We ran TM on the (010) surface of ordered Ga0.25Al0.75P0.5Sb0.5 in Cm (8.2 Å thin film) (remark: doubtful: it includes the strain energy of another functional's geometry) and found that its surface formation energy is 0.7 J/m². We ran DFT-r2SCAN on the (100) surface of Pd7Mn3 in C2/m (13.6 Å thin film) (remark: not the ground state; doubtful: it includes the strain energy of another functional's geometry) and found that its surface formation energy is 1.6 J/m². When the (110) surface of RaPo in Fm-3m (12.9 Å thin film) is calculated with DFT-HSE06, the surface formation energy is 0.5 J/m². When the (100) surface of PbKF2Br in Cmcm (11.9 Å thin film) is calculated with DFT-HSE06, the surface formation energy is 0.3 J/m². When the (100) surface of Zn3Pt in I4/mmm (7.6 Å thin film) is calculated with AM05 (remark: doubtful: it includes the strain energy of another functional's geometry), the surface formation energy is 1.9 J/m². When the (11-20) surface of Ag3Pt in R-3m (5.6 Å thin film) is calculated with DFT-PBEsol, the surface formation energy is 1.5 J/m². When the (100) surface of TiSiNbGe3 in C2 (4.3 Å thin film) is calculated with mBEEF (remark: doubtful: it includes the strain energy of another functional's geometry), the surface formation energy is 1.2 J/m². When the (110) surface of Fe3Co2Ni in P4mm (6.9 Å film) is calculated with DFT-PBEsol, the surface formation energy is 2.8 J/m². When the (11-20) surface of BiCo2O6 in P-31m (7.3 Å thin film) is calculated with PET-OMat-S (machine-learned potential), the surface formation energy is 0.9 J/m². When the (010) surface of NbCrCa2O6 in P2_1/c (8.2 Å thin film) is calculated with DFT-r2SCAN (remark: not the ground state), the surface formation energy is 1.5 J/m². When the (100) surface of GaPd2Sr2 in Immm (6.5 Å thin film) is calculated with MACE-MPA-0 (machine-learned potential), the surface formation energy is 0.7 J/m². When the (11-20) surface of BiTi4N2S in P-6m2 (6.4 Å thin film) is calculated with BEEF-vdW (remark: doubtful: it includes the strain energy of another functional's geometry), the surface formation energy is 1.3 J/m². We ran PET-MAD-S 1.6 (machine-learned potential) on the (11-20) surface of scandium monoselenide in P-6m2 (5.4 Å thin film) and found that its surface formation energy is 1.1 J/m². When the (010) surface of CoZrHfSi2 in C2/m (7.7 Å thin film) is calculated with BEEF-vdW (remark: doubtful: it includes the strain energy of another functional's geometry), the surface formation energy is 2.6 J/m². When the (110) surface of Zn5Pd4Hf in P4/mmm (6.5 Å thin film) is calculated with DFT-r2SCAN, the surface formation energy is 1.4 J/m². We ran r2SCAN+SOC on the (010) surface of SnGaAu3 in P2_1/m (6.3 Å thin film) (remark: doubtful: it includes the strain energy of another functional's geometry) and found that its surface formation energy is 0.8 J/m². We ran DFT-HSE06 on the (010) surface of Mo4W2Ta in Cm (7.9 Å thin film) (remark: doubtful: it includes the strain energy of another functional's geometry) and found that its surface formation energy is 4.0 J/m². When the (010) surface of AuSrBa4 in P2_1/m (16.7 Å thin film) is calculated with DFT-PBEsol, the surface formation energy is 0.4 J/m². When the (001) surface of ZnAg8Au2 in C2/m (12.3 Å thin film) is calculated with r2SCAN+SOC (remark: doubtful: it includes the strain energy of another functional's geometry), the surface formation energy is 1.1 J/m². We ran DFT-r2SCAN on the (11-20) surface of Ag3Cu in P-6m2 (8.4 Å film) and found that its surface formation energy is 1.0 J/m². We ran DFT-HSE06 on the (11-20) surface of SnCuZr in P6_3mc (8.8 Å thin film) (remark: doubtful: it includes the strain energy of another functional's geometry) and found that its surface formation energy is 1.5 J/m². We ran DFT-r2SCAN on the (11-20) surface of CoPdCuSn in P3m1 (7.8 Å film) and found that its surface formation energy is 0.1 J/m². We ran BEEF-vdW on the (001) surface of Au4Pd4Hf in I4/mmm (3.9 Å thin film) (remark: doubtful: it includes the strain energy of another functional's geometry) and found that its surface formation energy is 1.3 J/m². When the (100) surface of CuLuO3 in Pnma (6.1 Å thin film) is calculated with DFT-PBEsol, the surface formation energy is 1.1 J/m². We ran DFT-PBEsol on the (110) surface of potassium hydrogen selenite in P-1 (10.0 Å thin film) and found that its surface formation energy is 0.2 J/m². We ran DFT-r2SCAN on the (10-10) surface of RhAl2 in P-62m (12.3 Å film) and found that its surface formation energy is 1.9 J/m². We ran PET-OMat-S (machine-learned potential) on the (11-20) surface of Li6NCl3 in P-3m1 (5.4 Å thin film) and found that its surface formation energy is 0.4 J/m². When the (110) surface of Ru2VNb in P4/mmm (6.2 Å thin film) is calculated with r2SCAN+rVV10, the surface formation energy is 3.1 J/m². We ran HISS on the (110) surface of MgHfPtPd in F-43m (4.6 Å film) (remark: doubtful: it includes the strain energy of another functional's geometry) and found that its surface formation energy is 1.5 J/m². When the (010) surface of ordered Hf0.25Zr0.5Ti0.25N in C2/m (7.9 Å thin film) is calculated with PET-MAD-S 1.6 (machine-learned potential), the surface formation energy is 2.8 J/m². We ran vdW-DF3-opt2 on the (100) surface of SnAuSb2 in Cmmm (8.8 Å thin film) (remark: doubtful: it includes the strain energy of another functional's geometry) and found that its surface formation energy is 0.6 J/m². When the (010) surface of AgSbSe in Pnma (4.3 Å film) is calculated with r2SCAN+rVV10+SOC (remark: doubtful: it includes the strain energy of another functional's geometry), the surface formation energy is 0.4 J/m².